At the HISS level, V_C near the nitrided SiO2/4H-SiC interface on the polar faces (1.3 Å into the 4H-SiC from interface 1, the Si face, (0001), of 4H-SiC against nitrided SiO2, at a site bonded to 4 Si) (remark: one site in one model; the defect moves or rebonds away from this site; the same calculation in HSE06 missed its lab check) shows a (+2/+1) charge transition level above the VBM of 4H-SiC of 1.96 eV and a (+1/0) charge transition level above the VBM of 4H-SiC of 2.40 eV.